crystal; symmetry; system; theory; remark; result
amorphous SiO₂ with 4.1 OH groups/nm²; -; "Si atom (in C4H12NSi; bonded to 2 H and N, and to O of the surface) of the adsorbed product of the step O-H* + SiH2(NEt2)2 → O-SiH2(NEt2)* + HNEt2, coverage 0.69 per nm²"; r2SCAN ΔSCF on r2SCAN+rVV10 geometries; "its lab check passed, but had no case like this; one small patch, and a learned potential made the glass; the surface is metastable, as it has a lower form; the product may have lower forms"; "Si 2p3/2 core ionization energy (relative to the vacuum level of the surface with no adsorbate, calibrated using one experimental peak) 107.44 eV; Si 2p3/2 core-level shift with respect to the substrate line -1.42 eV; Si 2p3/2 initial-state shift vs. the substrate line -1.34 eV; Si 2p3/2 final-state shift vs. the substrate line -0.08 eV"
the gas-phase dissociation YHCl2 → YCl2 + H; -; -; PBE0-D3(BJ)//ωB97X-D3(BJ); not checked against measurements; BDE(0 K) 2.86 eV
InGaZnO4; P2/m; Sn on In's site next to Zn on Ga's site, Ga and Zn ordered in rows, charge +1, spin 1/2, on the In site with 6 O at a mean 2.19 Å, about Cs symmetry, nucleus: Zn with 5 O at 1.96 to 2.19 Å, 2.07 Å from the atom with the most spin, mean of 2 alike; hybrid DFT (HSE06); the isotropic part lacks core polarization; "isotropic part of the zinc-67 hyperfine coupling -11.5 MHz; ⁶⁷Zn dipolar hyperfine coupling T (A∥ = a_iso + 2T) -0.58 MHz"
N on Te's site beside a vacancy of Te across the layer in free-standing monolayer 2H-MoTe2; -; -; dielectric-dependent range-separated hybrid r2SCAN; such values missed their lab check; "(+/0) CTL above the VBM 0.67 eV; (+/0) CTL below the CBM 1.23 eV; position of the +1/0 defect transition level relative to E_vac -4.73 eV; (0/-) CTL above the VBM 1.28 eV; (0/-) CTL below the CBM 0.62 eV; position of the 0/-1 defect transition level relative to E_vac -4.12 eV"
the gas-phase reaction HfCpCl3 + Si(OSiH3)3 → HfCpCl2 + SiCl(OSiH3)3; -; "second reactant: a molecular model of an E′ centre, which is a threefold Si with an unpaired electron; surface modeled: silica"; ωB97X-D3(BJ); -; "charge on Hf in the first product from Hirshfeld population analysis 0.46 e; d(Si–Cl) of the new bond in the second product 2.06 Å; Mayer bond order of the new Si-Cl bond in the second product 1.12; net charge on the second product's reaction-site silicon from Hirshfeld population analysis 0.57 e"
Si0.5Ge0.5(100)-(2×1), with one H on each dimer atom; -; "F atom (in F4S, which has no bond to the surface; bonded to S; F-S 1.56 Å; one of 2 alike) of reacted SF6 (split into F4S (with no bond to the surface) and 2 × F (on Si)), coverage 0.82 per nm²"; r2SCAN on r2SCAN+rVV10 geometries; "one random arrangement of the alloy; other products may be lower; less sure, as electrons probably drifted into a level that the hole pulls down; a charge-transfer final state, so the main line may lie higher"; "final-state Bader charge of F, including the core-hole charge 0.03 e; adsorbate's uptake of Bader electrons in response to core ionisation (overstates the charge transfer) 0.41"
Rb + Zr system (two neutral atoms in free space); -; lowest electronic state found, spin-unrestricted; scalar-relativistic r2SCAN; -; "net number of unpaired electrons at 0.3 Å 3; net number of unpaired electrons at 0.35 Å 1; net number of unpaired electrons at 0.4 Å 1; net number of unpaired electrons at 0.45 Å 1; net number of unpaired electrons at 0.5 Å 3; net number of unpaired electrons at 0.6 Å 3"
MoOCl₂ adsorbate on Mo(110); -; -; optB88-vdW//rev-vdW-DF2; "the same calculation in rev-vdW-DF2 missed its lab check on binding energies; some starts fell apart, so it may be short-lived"; "free energy of adsorption with harmonic vibrational contributions at 200 °C and 10 Pa -3.56 eV; free energy of adsorption with harmonic vibrational contributions at 300 °C and 10 Pa -3.27 eV; free energy of adsorption with harmonic vibrational contributions at 400 °C and 10 Pa -2.98 eV"
one Cu atom adsorbed on two Nb monolayers grown pseudomorphically on Ta(110); -; -; r2SCAN+rVV10; "not checked against measurements; the added element's arrangement is assumed"; lowest hopping diffusion barrier 0.262 eV
Sn₅Ba; P6/mmm; r2SCAN structure; HSE06 + Boltzmann transport with a constant mean free path; not checked against measurements; "orbital MR (B ⊥ I, Bλ = 100 T nm, three-axis average) 4.8 %; orbital MR (B ⊥ I, Bλ = 1000 T nm, three-axis average) 94 %; orbital Δρ/ρ (B ∥ I, three-axis average, Bℓ = 100 T nm) 2.2 %; orbital Δρ/ρ (B ∥ I, three-axis average, Bℓ = 1000 T nm) 23 %"
CH₂CH(O)CH₂NC adsorbed on Ni-terminated δ-Ni₂Si(100) (axes b < a < c); -; -; optB88-vdW//rev-vdW-DF2; the same calculation in rev-vdW-DF2 missed its lab check; formation energy relative to CH₄(g), NH₃(g), H₂O(g) and H₂(g) 4.53 eV
aqueous [Ga(C2H4NO2)2(H2O)2]⁺; -; "octahedral, singlet, ligand bound by 2 amine N and 2 carboxyl O; ligand, in any protonation state: glycinate"; B3LYP-D4/C-PCM with no outer waters; -; "O–H bond length of the H with the most positive partial charge 0.973 Å; zero point energy E_ZP 505.9 kJ mol⁻¹; CN(Ga) 6"
hexagonal lanthanum sesquioxide; -; Mn(La), net spin 4 μB at charge 0 and 5 μB at charge -1; HSE06 + one-dimensional multiphonon theory; "a lower electronic state was found; the carrier changes its orbital on the way; one vibration describes it poorly; from an extrapolated curve; such values missed their lab check badly, and real capture can be far faster"; "direct multiphonon-emission cross section for conduction-band electron capture at 300 K, q = 0 1.8e-16 cm²; direct multiphonon-emission cross section for conduction-band electron capture at 150 K, q = 0 1.5e-16 cm²; direct multiphonon-emission cross section for conduction-band electron capture at 450 K, q = 0 2.1e-16 cm²; nonradiative electron capture coefficient at 300 K, direct multiphonon emission, for a center initially in charge state 0 2e-09 cm³/s; E_a of the electron capture cross section around 300 K, defect initially in charge state 0 0.01 eV"
O vacancy near the interface of ZrO₂ on SiO₂ on Si(001); -; 2.2 Å into the amorphous SiO2 from interface 1, the upper (001) face of Si against SiO2, at a site bonded to 2 Si; hybrid DFT (HSE06); "one site in one model; one charge is only metastable; not converged with the cell's size; this method missed its lab check"; "Fermi energy relative to the Si VBM at which charge states +2 and 0 are equally stable -0.89 eV; thermodynamic transition level (+2/0), energy below the conduction band minimum of Si 2.02 eV; +2/0 CTL referenced to the VBM of amorphous SiO₂ 2.90 eV; thermodynamic transition level (+2/0), energy below the conduction band minimum of amorphous SiO₂ 4.58 eV; +2/0 CTL referenced to the VBM of amorphous ZrO₂ 2.20 eV; thermodynamic transition level (+2/0), energy below the conduction band minimum of amorphous ZrO₂ 2.87 eV"
HF₂⁻-mediated Si–N bond breaking in the Si(NHSiH₃)(NH₂)₂-NHSiH₃ cluster model of silicon nitride in water; -; 3 further explicit waters, etchant at 1 mol/L, associative path; ωB97M-V/C-PCM//B3LYP-D4; "this method missed its lab check; the change with temperature is unreliable; probably overstates the barrier, as another protonated group would leave first; ωB97M-V's Si-N barriers are far below those from measured etch rates"; per-bond log10 TST rate (rate in s⁻¹) for 1 M etchant at T = 80 °C 3.5
elemental silicon-I; -; interstitial N (Nᵢ) diffusion, path: the lowest for long-range travel, charge -1; hybrid DFT (HSE06); the same calculation in r2SCAN missed its lab check; "ΔP_min, lowest principal value of the transition-state elastic dipole tensor less the orientational average of the ground-state one (P > 0 for expansion) -18.4 eV; intermediate principal component of the activation elastic dipole, saddle point minus orientation-averaged ground state (positive if it expands the crystal) -4.0 eV; ΔP_max, largest principal elastic dipole of the transition state after subtracting the orientation-averaged ground-state dipole (positive for dilatation of the crystal) 7.3 eV"
a-InGaZnO (In:Ga:Zn = 5:1:6); -; "In atom (bonded to 5 O; 3.77 Å from the defect) at an O vacancy (charge +2; the missing O was bonded to 3 In; nearest metals In at 2.3 Å, In at 2.5 Å, In at 3.0 Å, In at 3.2 Å and In at 3.3 Å)"; LAK on r2SCAN geometries; "such values missed their lab check, which had only other elements; a learned potential made the glass; includes a lasting rearrangement of the glass"; ¹¹⁵In quadrupolar coupling constant C_Q 254 MHz
clean C54-TiSi₂(001); -; "surface Si atom (bonded to 4 Ti and 3 Si, and to Zn of the adsorbate; level with the adsorbate-free surface's top heavy atom; one of 2 alike) beside intact adsorbed ZnEt2, coverage 0.64 per nm²"; r2SCAN on r2SCAN+rVV10 geometries; "the thin slab distorts; the surface is metastable, as it has a lower form"; "initial-state Bader charge of Si (no core hole) -0.56 e; final-state Bader charge of Si, including the core-hole charge -1.09 e"
crystalline LaF₃; P-3c1; etch reaction LaF3(s) + HCOOH(g) → LaF2(HCOO)(g) + HF(g); HSE06-D3(BJ)//r2SCAN+rVV10; only r2SCAN+rVV10 has a lab check's verdict; ΔE_rxn per atom removed (overall reaction) 4.19 eV
Ru(CO)5 adsorbed on Ru/Si-terminated CsCl-type RuSi(110); -; -; rev-vdW-DF2; this method missed its lab check; "energy of adsorption (negative = exothermic) -2.03 eV; formation energy w.r.t. Ru(s) + CH₄(g) + H₂O(g) + H₂(g) 8.31 eV"
pseudomorphic Cu film on Al(110); -; -; rev-vdW-DF2; "the same calculation in r2SCAN+rVV10 missed its lab check on wetting; two layers have merged into one denser, buckled layer"; formation energy per atom of monolayer 3 relative to the unstrained bulk metal -0.13 eV
SiH₂F₂(ads) → SiHF₂(ads) + H(ads) on Si-terminated tetragonal MoSi₂(112); -; -; RPBE//rev-vdW-DF2; the barrier may be too low, as DFT didn't follow the whole path; "forward activation barrier from the adsorbed reactant 0.55 eV; transition-state energy relative to the gas-phase reactant 0.64 eV"
initially bare β-Si₃N₄(101̄0) surface at an adsorbed Cl coverage of 9.1 nm⁻²; -; 1.32 nm² cell; r2SCAN+rVV10; a rebuilt layer, which a real surface needn't reach; ΔE_vac vs. the unmodified surface (referenced to the potential deep in the slab) 0.04 eV
zinc-blende indium monophosphide; F4̄3m; Pd(In); hybrid DFT (HSE06); less sure for a partly filled d or f shell; "(+/0) CTL above the VBM 0.23 eV; (+/0) CTL below the CBM 1.19 eV; (0/-) CTL above the VBM 0.56 eV; (0/-) CTL below the CBM 0.86 eV"